PBEsol predicts that the (110) surface of NiZnSb [F-43m] (no spin) has a specific surface energy of 1.11 J m-2.
r2SCAN gives the (1 0 0) facet of LiKSi₂O₅ [#4] an IP of 5.00 eV.